Computed values

1. Ra2AcBiO6 (radium actinium bismuth oxide) (space group R-3): DFT-HSE06 theoretical band-gap energy 3.39 eV